Computed values

We ran HSE06 on an O vacancy near the interface of orthorhombic Hf0.5Zr0.5O2(100) on amorphous Al2O3 (interface 2, depth 5.1 Å into a-Al2O3, 3 aluminum neighbors) (remark: one site in one model; a metastable level; this method missed its lab check) and found that its transition level above valence band of orthorhombic Hf0.5Zr0.5O2 (+1/0) is 3.20 eV, its transition level below conduction band of orthorhombic Hf0.5Zr0.5O2 (+1/0) is 2.37 eV, its transition level above valence band of amorphous Al2O3 (+1/0) is 2.91 eV and its transition level below conduction band of amorphous Al2O3 (+1/0) is 2.53 eV.

When O interstitial defect in the vicinity of the orthorhombic Hf0.5Zr0.5O2(100)/a-SiO2 interface (interface 1, 1.2 Å into a-SiO2, charge +2: bonded to 1 O + 1 Si, charge -2: bonded to 1 Hf + 1 Si) is calculated with r2SCAN (remark: one site in one model; a metastable level in HSE06; the same calculation in HSE06 missed its lab check), the transition level above valence band of orthorhombic Hf0.5Zr0.5O2 (0/-1) is 1.74 eV.